Computed values

Calculations on Sc₄P₃S (I4/mmm) with anisotropic Eliashberg theory in r2SCAN yield an anisotropic Migdal–Eliashberg critical temperature T_c (r²SCAN, SOC-corrected where applicable) of 0.0 K.